Calculated properties

| compound | symmetry | system | theory | remark | result |
|---|---|---|---|---|---|
| MgMn2(PO4)2 | P-1, triclinic | at 600 K | r2SCAN+U | - | lattice thermal conductivity 2.4 W/(m K); isotopically pure lattice thermal conductivity 2.4 W/(m K); lattice thermal conductivity in 100 nm grains 2.1 W/(m K); lattice thermal diffusivity 0.80 mm²/s; isochoric heat capacity 3.00 MJ/(m³ K); heat capacity weighted anharmonic linewidth percent of frequency 5.9 |
| cubic ZrW2O8 | P213, cubic | CB electrons | r2SCAN+SOC | - | Seebeck coefficient at 300 K (doping 1e+18 per cm³) -732 μV/K; Seebeck coefficient at 300 K (doping 1e+19 per cm³) -534 μV/K; Seebeck coefficient at 300 K (doping 1e+20 per cm³) -335 μV/K; Seebeck coefficient at 300 K (doping 1e+21 per cm³) -132 μV/K |
| CaGa4O7 | C2/c, monoclinic | CB electrons | HSE06+SOC | - | highest power factor over relaxation time (300 K) 2.5 ×10¹⁰ W/(m K² s); highest power factor over relaxation time (600 K) 7.1 ×10¹⁰ W/(m K² s); highest power factor over relaxation time (900 K) 13 ×10¹⁰ W/(m K² s) |
| Ag2FeInO4 | P-3m1, trigonal | - | HSE | - | electronic permittivity 5.34; refractive index 2.31; birefringence 0.125; reflectance below the gap 0.157; electronic polarisability 15.4 Å³ per formula unit |
| La2NTeF | I-4m2 | at 300 K | r²SCAN | - | lattice thermal conductivity 4.0 W/(m K); isotopically pure lattice thermal conductivity 4.0 W/(m K); lattice thermal conductivity in 100 nm grains 3.1 W/(m K); lattice thermal diffusivity 2.4 mm²/s; isochoric heat capacity 1.63 MJ/(m³ K); heat capacity weighted anharmonic linewidth percent of frequency 2.3 |
| WTeSe | C2/m, monoclinic | at 300 K | r2SCAN+rVV10 | metallic, and in good metals electrons carry most of the heat; the lattice part leaves out scattering by electrons, so may be too high | lattice thermal conductivity within one 100 nm grain (a) 2.0 W/(m K); lattice thermal conductivity within one 100 nm grain (b) 6.6 W/(m K); lattice thermal conductivity within one 100 nm grain (c) 9.6 W/(m K) |
| CdAlSbS | R3m, rhombohedral | - | r2SCAN+rVV10 | - | highest phonon frequency 447 cm-1; highest longitudinal phonon frequency at gamma 447 cm-1; mean phonon frequency 189 cm-1; Debye temperature of the mean phonon frequency 363 K; widest phonon gap 69 cm-1; zero point energy 35.2 meV/atom |
| OsCl4 | Cmmm, orthorhombic | - | r2SCAN+rVV10 | - | highest phonon frequency 387 cm-1; highest longitudinal phonon frequency at gamma 386 cm-1; mean phonon frequency 201 cm-1; Debye temperature of the mean phonon frequency 386 K; widest phonon gap 60 cm-1; zero point energy 37.4 meV/atom |